Simulation summary

Q: What does r2SCAN meta-GGA give for Zr3PbC2 MAX phase (without spin polarization)?
A: The crystallographic density Dx is 8.32 g/cm³, the cohesive energy per atom is 6.74 eV/atom and the D(EF) is 0.275 per eV per atom.

Q: What does r2SCAN meta-GGA give for Ni2BeAlAs [P3m1]?
A: The volume is 12 Å³/atom.

Task: estimate the r2SCAN meta-GGA result for ScFe2Ge [P63/mmc, no. 194].
Answer: volume 16 Å³/atom

Q: What does r2SCAN meta-GGA give for AgZn2(PO4)2 [P21/c, no. 14]?
A: The maximum magnetic moment on an individual atom is 0.49 μB, the Js is 0.00 T and the ferromagnetic stabilization energy relative to the lowest competing magnetic order is -3 meV per magnetic atom.

Q: What does r2SCAN meta-GGA give for LiTlCd2FeS4 [P3m1, no. 156]?
A: The theoretical Eg^dir is 0.77 eV.

Q: What does r2SCAN meta-GGA give for Zr2TiB2 [P4/mbm, no. 127]?
A: The net magnetization is 0.0 μB per atom.

Task: estimate the r2SCAN meta-GGA result for rutile HfO2 [P42/mnm].
Answer: net magnetization 0.0 μB per atom

Task: estimate the PBEsol+U+V (U and V by linear response) result for LaCu3AlTc3O12 [R-3, no. 148] (element: Tc).
Answer: maximum atomic moment m_max within PBEsol+U+V 1.68 μB

Task: estimate the r2SCAN+rVV10 result for Sr2AgF7 [P-1].
Answer: heat of formation -3.1 eV/atom

Task: estimate the r2SCAN+rVV10 result for TiTe [P63/mmc].
Answer: theoretical bandgap energy 0.0 eV

Q: What does r2SCAN meta-GGA give for In3N [P3m1, no. 156]?
A: The net magnetization is 0.0 μB per atom.

Task: estimate the r2SCAN meta-GGA result for FeSn2Ge [Cmcm, no. 63] (remark: the magnetic order is undecided).
Answer: Js 0.30 T and magnitude of the spin polarisation of the Fermi-level density of states 26 %

Q: What does r2SCAN+U give for CuFeRh2O5 [P-6m2, no. 187]?
A: The crystallographic density Dx is 6.61 g/cm³ and the energy relative to competing phases is 35 meV atom⁻¹.

Q: What does r2SCAN meta-GGA give for Cs2NaAlF6 [Fm-3m, no. 225]?
A: The crystallographic density Dx is 4.49 g/cm³ and the cohesive energy per atom is 4.56 eV/atom.

Task: estimate the r2SCAN meta-GGA result for Mn2GaGe [I4/mmm, no. 139].
Answer: heat of formation -0.1 eV/atom

Q: What does r2SCAN meta-GGA give for Cs2K2LiInSn3 [Cc, no. 9]?
A: The volume is 41 Å³/atom.

Q: What does r2SCAN meta-GGA give for Cr2GaGe [I4/mcm, no. 140]?
A: The volume is 15 Å³/atom.

Task: estimate the the RPA on formation and cohesion (on r2SCAN's orbitals) result for CdSiN2 [I-42d, no. 122].
Answer: RPA formation energy -0.66 eV/atom and atomisation energy per atom within the random phase approximation (RPA) 4.41 eV/atom

Task: estimate the r2SCAN meta-GGA result for Si8B12P [P-1, no. 2] (without spin polarization).
Answer: volume 13 Å³/atom

Task: estimate the r2SCAN meta-GGA result for Mn2WSi [Fm-3m, no. 225].
Answer: crystallographic density Dx 11.25 g/cm³, energy relative to competing phases 127 meV atom⁻¹, cohesive energy per atom 4.91 eV/atom and D(EF) 0.25 per eV per atom

Q: What does r2SCAN meta-GGA give for Cs2KMgInSn3 [P212121]?
A: The heat of formation is -0.3 eV/atom.

Q: What does r2SCAN+rVV10 give for CoGa2VTe6 [R-3m, no. 166]?
A: The crystallographic density Dx is 6.23 g/cm³, the energy relative to competing phases is 55 meV atom⁻¹, the cohesive energy per atom is 3.43 eV/atom and the D(EF) is 0.30 per eV per atom.

Task: estimate the r2SCAN meta-GGA result for HfNiSi [Pnma, no. 62].
Answer: heat of formation -0.9 eV/atom

Task: estimate the r2SCAN+rVV10 result for LaAgMgSe3 [R3m].
Answer: volume 28 Å³/atom

Q: What does r2SCAN+U give for SrFe4V2O12 [R-3]?
A: The net magnetization is 0.0 μB per atom.

Task: estimate the r2SCAN+rVV10 result for Bi [I-43d] (no spin).
Answer: crystallographic density Dx 11.03 g/cm³, cohesive energy per atom 2.39 eV/atom and D(EF) 0.583 per eV per atom
As measured, Bi (R-3m) has a cohesive energy of 209.2 kJ/mol (sublimation enthalpy, 298 K). As measured, Bi (α, R-3m) has a density of 9790 kg/m³ (293 K).

Q: What does r2SCAN meta-GGA give for In2W2O5 [P-1, no. 2]?
A: The volume is 16 Å³/atom.

Task: estimate the r2SCAN+DMFT at 600 K with a fixed double counting result for CaY2CrFe2C6 [Amm2] (double counting: fixed, bands: r2scan, kelvin: 600).
Answer: magnetic-ion contribution to the states at the poorer edge of the DMFT gap (0 if there is no gap or a wide band sets it) 0.00 %

Q: What does r2SCAN meta-GGA give for TiWB2 [Pmc21, no. 26]?
A: The heat of formation is -0.8 eV/atom.

Q: What does DFT (PBEsol) give for Ti5Fe2C5Sb [P4/mmm]?
A: The shear elastic modulus is 147 GPa and the Young's modulus of elasticity is 362 GPa.

Task: estimate the r2SCAN meta-GGA result for RuOs2O6 [P42/mnm, no. 136].
Answer: heat of formation -1.1 eV/atom

Q: What does r2SCAN meta-GGA give for AgGeF3 [C2/m, no. 12]?
A: The volume is 17 Å³/atom.